DFT results

Formula  Symmetry  System  Functional  Remark  Result
hexagonal Bi₂Mg  P6/mmm, hexagonal  -  DFT-PBE  doubtful  density of states within about 0.2 eV of the Fermi level 0.621 states/eV per atom; mean Fermi velocity 8.493 10⁵ m/s
tetragonal Fe₃Mn₃N₂Sn₂  P4̄m2, tetragonal  -  DFT-PBE  -  density of states within about 0.2 eV of the Fermi level 0.843 states/eV per atom; spin polarisation near the Fermi level -0.62 %; largest spin moment on one atom 2.188 μB
trigonal ordered Si₀.₅Sn₀.₅  P3̄m1, trigonal  -  DFT-PBE  doubtful  density of states within about 0.2 eV of the Fermi level 0.277 states/eV per atom
hexagonal NiRu₅  P6̄m2, hexagonal  on the lattice of Ru5Rh  optB88-vdW  -  density of states within about 0.2 eV of the Fermi level 1.014 states/eV per atom
orthorhombic ordered PbGe₀.₅Si₀.₅  C222, orthorhombic  on the lattice of Sn2GeSi  DFT-r2SCAN  -  density of states within about 0.2 eV of the Fermi level 0.405 states/eV per atom; mean Fermi velocity 11.70 10⁵ m/s
trigonal SSeTi  P3m1, trigonal  -  DFT (LDA)  -  density of states within about 0.2 eV of the Fermi level 0.270 states/eV per atom; mean Fermi velocity 3.706 10⁵ m/s
rhombohedral C₅Hf₂Ta₃  R3̄m, rhombohedral  +1% uniaxial strain along [1-100], other dimensions held  PW91  -  density of states within about 0.2 eV of the Fermi level 0.257 states/eV per atom
half-Heusler CuMgSb  -  -1.5% biaxial strain in the (001) plane  AM05  -  density of states within about 0.2 eV of the Fermi level 0.137 states/eV per atom; energy relative to the unstrained cell 3.466 meV/atom; mean in-plane stress, positive in tension -1.820 GPa
cubic Al₂Sr  Fd3̄m, cubic  on the lattice of BaAl2  DFT-r2SCAN  -  density of states within about 0.2 eV of the Fermi level 0.483 states/eV per atom; shear modulus (Hill average) 32.48 GPa; Young's modulus (Hill average) 74.30 GPa; elastic constant C11 76.52 GPa; elastic constant C12 13.90 GPa; elastic constant C44 33.28 GPa
Ru  -  +0.5% biaxial strain in the (0001) plane  DFT-PBEsol  -  density of states within about 0.2 eV of the Fermi level 0.773 states/eV per atom; mean Fermi velocity 6.939 10⁵ m/s; energy relative to the unstrained cell 1.164 meV/atom; mean in-plane stress, positive in tension 3.424 GPa
monoclinic Cu₃Ni₃Sn₂  Pm, monoclinic  at 3 GPa  revPBE  -  density of states within about 0.2 eV of the Fermi level 0.535 states/eV per atom
rhombohedral ordered Ga₀.₅Al₀.₅  R3̄m, rhombohedral  -1% biaxial strain in the (0001) plane  rSCAN  -  density of states within about 0.2 eV of the Fermi level 0.372 states/eV per atom; mean Fermi velocity 14.94 10⁵ m/s